Simulation summary

formula & space group & case & method & remark & result \\
\hline
ordered GaP0.875Sb0.125 & Cm & +3% uniaxial strain along [010] & GGA-PBE & - & volume 22.2 Å³/atom \\
Sn2CSiO8 & Cmmm & - & GGA-PBEsol & - & volume 11.0 Å³/atom \\
ordered HfS1.5Se0.5 & - & ultrathin sheet, +3% uniaxial strain in its plane, at right angles to a shortest lattice vector & GGA-PBE & - & transverse strain in the plane -0.486 % \\
ordered Ge1.5Si1.5N4 & Pm & - & GGA-PBEsol & - & lattice constant a 7.844 Å; lattice constant b 3.006 Å; lattice constant c 7.872 Å; density 4.264 g/cm³; mean distance to the nearest neighbour 1.769 Å; β of the conventional cell 119.6 ° \\
Hf2Sr2O5Te & I422 & at 2 GPa & PET-MAD-S 1.6 (machine-learned potential) & - & volume 16.3 Å³/atom \\
TlMo3Te3 & P63/m & -2.4% uniaxial strain along [0001], other dimensions held & GGA-PBEsol & - & mean distance to the nearest neighbour 2.841 Å; shortest distance from Te to its first shell of neighbours 2.822 Å; longest distance from Te to its first shell of neighbours 2.829 Å \\
Pb5S2Se2Te & I4mm & - & GGA-PBEsol & - & formation energy -0.48 eV/atom \\
NbN (niobium(III) nitride) & Fm-3m & - & GGA-PBEsol & doubtful: it includes the strain energy of another functional's geometry & energy relative to the P63/mmc structure 150.9 meV/atom \\
CdCoO3 & P4/mmm & started as P4/mbm & GGA-PBEsol & - & formation energy -0.77 eV/atom \\
KSn2Cl5 & I4/mcm & at 2 GPa & DFT-LDA & - & volume 22.9 Å³/atom \\
Pt2Pd & P63/mmc & - & GGA-PBE & - & formation energy 0.14 eV/atom \\
GaInO3 & I4/mcm & - & GGA-PBEsol & doubtful & hole mass (harmonic mean over directions) 2.328 m_e \\
MnFe & P4/mmm & -4.5% biaxial strain in the (100) plane & DFT-LDA & doubtful; without LO-TO splitting & highest zone-center phonon frequency 246 cm-1 \\
AlGaAsSb & Pmm2 & - & r²SCAN & - & volume 25.9 Å³/atom \\
cubic CsGeBr3 & Pm-3m & - & LDA (VWN) & - & mean electron effective mass 0.12 m_e \\
Na3InSe2 & Pmmm & - & r²SCAN & doubtful: it includes the strain energy of another functional's geometry & formation energy -0.75 eV/atom \\